r2SCAN+rVV10 on rescaled rev-vdW-DF2 geometries gives a layer of O adatoms on Al-terminated NiAl(100) (O coverage of 10.6 atoms/nm²) (remark: the same calculation in rev-vdW-DF2 missed its lab check on pure metals; the clean slab may be magnetic; the layer reconstructs the surface, and other reconstructions may be lower; metastable, as a structure with a displaced host atom lies lower) an integral adsorption energy per O atom relative to gaseous H$_2$O − H$_2$, negative if exothermic of -2.07 eV.
BEEF-vdW on rescaled rev-vdW-DF2 geometries gives a layer of atomic O on the Si-terminated PtSi(011) surface (axes b < a < c, 5.1 O atoms/nm²) (remark: the same calculation in rev-vdW-DF2 missed its lab check on pure metals; the layer reconstructs the surface, and other reconstructions may be lower) an integral adsorption energy per O atom relative to gaseous H$_2$O − H$_2$, negative if exothermic of -1.07 eV.
BEEF-vdW on rescaled rev-vdW-DF2 geometries predicts that a layer of atomic O on the Si-terminated MnP-type RhSi(011) surface (b<a<c, O areal density 10.1 nm⁻²) (remark: the same calculation in rev-vdW-DF2 missed its lab check on pure metals; the layer reconstructs the surface, and other reconstructions may be lower; metastable, as a structure with a displaced host atom lies over 1 eV lower) has an integral adsorption energy per O atom relative to gaseous H$_2$O − H$_2$, negative if exothermic of -0.18 eV.
r2SCAN+rVV10 on rescaled rev-vdW-DF2 geometries predicts that a layer of O adatoms on Si-terminated Mo$_3$Si(110) (O coverage of 10.3 atoms/nm²) (remark: the same calculation in rev-vdW-DF2 missed its lab check on pure metals) has an integral adsorption energy per O atom relative to gaseous H$_2$O − H$_2$, negative if exothermic of -0.84 eV.